Computed values

Q: What does r²SCAN (VASP) give for sodium interstitial at an intrinsic-type stacking fault with (111) fault plane in indium phosphide (#216) (defect charge of +1)?
A: The Bader charge of Na (on the lowest site in the fault) is 0.8 e, the shortest Na-P distance (on the lowest site in the fault) is 2.771 Å, the Bader charge of Na (far from the fault) is 0.8 e and the shortest Na-P distance (far from the fault) is 2.622 Å.

Task: estimate the DFT-r2SCAN result for interstitial sodium atom at an I₂-type stacking fault on (0001) in gallium nitride (#186) (defect charge of +1).
Answer: Bader charge of Na (on the lowest site in the fault) 0.77 e, distance from Na to its nearest atom (on the lowest site in the fault) 2.02 Å, Bader charge of Na (far from the fault) 0.79 e and distance from Na to its nearest atom (far from the fault) 2.131 Å

Q: What does DFT-r2SCAN give for Na interstitial in a-Ga2O3 (+1 charge state, average over supercells) (remark: a learned potential made the glass)?
A: The Bader charge of Na (at the start of migration) is 0.89 e, the net spin moment (at the start of migration) is 0 μB, the distance from Na to its nearest atom (at the start of migration) is 2.21 Å and the strain energy of the glass (at the start of migration) is 0.53 eV.

Q: What does DFT-r2SCAN give for an extra Na atom in organosilicate glass (SiCOH) with one methyl group to each Si (charge +1, mean over cells) (remark: the glass is a bond-switching model)?
A: The Bader charge of Na (at the transition state of migration) is 0.91 e, the net spin moment (at the transition state of migration) is 0 μB, the distance from Na to its nearest atom (at the transition state of migration) is 2.25 Å and the strain energy of the glass (at the transition state of migration) is 0.41 eV.

Task: estimate the DFT-r2SCAN result for Na interstitial in a-InGaZnO4 (for q = +1, averaged over cells with only the lowest-energy site of each counted) (remark: a learned potential made the glass).
Answer: Bader charge of Na 0.88 e and net spin moment 0 μB

Task: estimate the DFT-r2SCAN result for sodium diffusion by exchange with a vacancy in tungsten carbide (#187) (occupying the W lattice site, associated with a missing W atom).
Answer: Bader charge of Na (at the transition state) 0.75 e, magnetic moment of Na (at the transition state) 0.0 μB, relaxation volume (at the transition state) 0.1 Å³, shortest Na-C distance (at the transition state) 2.19 Å and shortest Na-W distance (at the transition state) 2.47 Å

Task: estimate the DFT-r2SCAN result for Na interstitial in a-Si3N4 (+1 charge state, average over supercells) (remark: a learned potential made the glass).
Answer: Bader charge of Na (at the transition state of migration) 0.83 e, net spin moment (at the transition state of migration) 0 μB, distance from Na to its nearest atom (at the transition state of migration) 2.06 Å and strain energy of the glass (at the transition state of migration) 1.93 eV

Task: estimate the r²SCAN+rVV10 result for Na single atom + V_S(top) + V_S(bottom), same column, in free-standing 1H-WS2 monolayer (at its adsorption site).
Answer: Bader charge of Na 0.89 e, Hirshfeld moment of Na 0.01 μB, net spin moment 1 μB and shortest Na-W distance 3.30 Å

Task: estimate the r²SCAN+rVV10 result for one Na atom on free-standing monolayer h-BN with a V_B + 3 O complex (single B vacancy, 3 rim atoms replaced by O) (at its adsorption site).
Answer: Bader charge of Na 0.24 e, Hirshfeld moment of Na 0.66 μB, net spin moment 1 μB and shortest Na-O distance 2.44 Å

Task: estimate the DFT-r2SCAN result for Na_i at the (111) ESF in silicon carbide (#216) (defect charge of +1).
Answer: Bader charge of Na (on the lowest site in or beside the fault) 0.75 e, distance from Na to its nearest atom (on the lowest site in or beside the fault) 2.088 Å, Bader charge of Na (far from the fault) 0.73 e and distance from Na to its nearest atom (far from the fault) 1.987 Å

Task: estimate the r²SCAN+rVV10 result for Na adatom on porous free-standing graphene lacking one six-atom ring, with 6 in-plane N atoms taking the place of the rim atoms (at its adsorption site).
Answer: Bader charge of Na 0.92 e, Hirshfeld moment of Na 0.00 μB, net spin moment 0 μB and shortest Na-N distance 2.81 Å

Q: What does DFT-r2SCAN give for an extra Na atom in amorphous LaAlO3 (charge +1, mean over cells) (remark: a learned potential made the glass)?
A: The Bader charge of Na (at the start of migration) is 0.85 e, the net spin moment (at the start of migration) is 0 μB, the distance from Na to its nearest atom (at the start of migration) is 2.25 Å and the strain energy of the glass (at the start of migration) is 0.83 eV.

Task: estimate the r²SCAN+rVV10 result for one Na atom on a perfect, vacancy-free 1H-MoS2 ML sheet (freestanding) (at its adsorption site).
Answer: Bader charge of Na 0.91 e and shortest Na-S distance 2.76 Å

Q: What does rev-vdW-DF2 give for single Na atom on suspended single-layer 1H-NbS2 with one V_S in the top face (adsorbed from below)?
A: The Bader charge of Na is 0.90 e, the Hirshfeld moment of Na is 0.00 μB, the net spin moment is 0 μB and the shortest Na-S distance is 2.73 Å.

Q: What does r²SCAN+rVV10 give for one Na atom on free-standing pristine monolayer 1H-MoSe2 (where it lands)?
A: The Bader charge of Na is 0.90 e and the shortest Na-Se distance is 2.86 Å.

Task: estimate the DFT-r2SCAN result for sodium substituting for titanium in titanium trialuminide (#139).
Answer: Bader charge of Na 0.74 e, magnetic moment of Na 0.0 μB, relaxation volume 9.0 Å³ and shortest Na-Al distance 2.75 Å

Q: What does DFT-r2SCAN give for an extra Na atom in amorphous In2O3 (charge +1, mean over cells) (remark: a learned potential made the glass)?
A: The Bader charge of Na (at the transition state of migration) is 0.83 e, the net spin moment (at the transition state of migration) is 0 μB, the distance from Na to its nearest atom (at the transition state of migration) is 2.07 Å and the strain energy of the glass (at the transition state of migration) is 2.40 eV.

Task: estimate the DFT-r2SCAN result for a sodium interstitial complexed with zirconium substituting for silicon in low quartz (silica) (charge +1, atom: Na with 6 O at 2.19 to 2.56 Å and 2 Si at 2.82 to 2.84 Å, part of the defect).
Answer: Bader charge of Na (ground state) 0.87 e